NaMgHgSbTe (space group P3m1, no. 156) by r2SCAN+rVV10 → mass density 5.48 g/cm^3, formation energy with respect to competing phases 36 meV per atom, E_coh 2.39 eV atom⁻¹, DOS at the Fermi level 0.01 per eV per atom